With r2SCAN+rVV10, we obtain for δ-rubidium lead triiodide a Rb phonon band center of 57 1/cm, a Pb phonon band center of 60 1/cm and an I phonon band center of 64 1/cm.
With r2SCAN meta-GGA, we obtain for Pd₂BaAs₂ (P4/mmm, No. 123) a Ba phonon band center of 79 1/cm, a Pd phonon band center of 101 1/cm and an As phonon band center of 148 1/cm.
Calculations on Nb₂CS MAX phase with r2SCAN meta-GGA yield a Nb phonon band center of 173 1/cm, a C phonon band center of 554 1/cm and a S phonon band center of 283 1/cm.
With r2SCAN meta-GGA, we obtain for CdAsP (I2₁2₁2₁, No. 24) a Cd phonon band center of 92 1/cm, an As phonon band center of 169 1/cm and a P phonon band center of 289 1/cm.
Calculations on Ca2BN2H (Pnma) with r2SCAN meta-GGA yield a Ca phonon band center of 203 1/cm, a B phonon band center of 785 1/cm, a N phonon band center of 512 1/cm and a H phonon band center of 855 1/cm.
With r2SCAN meta-GGA, we obtain for GaRbH₂ (Pnma, No. 62) a Rb phonon band center of 70 1/cm, a Ga phonon band center of 151 1/cm and a H phonon band center of 915 1/cm.
With r2SCAN meta-GGA, we obtain for CaBa₂F₆ (Immm, No. 71) a Ba phonon band center of 113 1/cm, a Ca phonon band center of 191 1/cm and a F phonon band center of 230 1/cm.
With r2SCAN meta-GGA, we obtain for Sr3LaNb3O12 (R3) a Sr phonon band center of 131 1/cm, a La phonon band center of 121 1/cm, a Nb phonon band center of 259 1/cm and an O phonon band center of 404 1/cm.
Calculations on NpNa₄O₅ (I4/m, No. 87) with r2SCAN meta-GGA yield a Na phonon band center of 213 1/cm, a Np phonon band center of 161 1/cm and an O phonon band center of 382 1/cm.
Calculations on Rb2PdSe2 (Immm) with r2SCAN+rVV10 yield a Rb phonon band center of 77 1/cm, a Pd phonon band center of 144 1/cm and a Se phonon band center of 137 1/cm.
Calculations on ReBa₂LiN₄ (P2₁/m, No. 11) with r2SCAN meta-GGA yield a Li phonon band center of 422 1/cm, a Ba phonon band center of 100 1/cm, a Re phonon band center of 204 1/cm and a N phonon band center of 476 1/cm.
Calculations on Ag₃Na₂Cl₈ (C2/m, No. 12) with r2SCAN+rVV10 yield a Na phonon band center of 135 1/cm, an Ag phonon band center of 107 1/cm and a Cl phonon band center of 147 1/cm.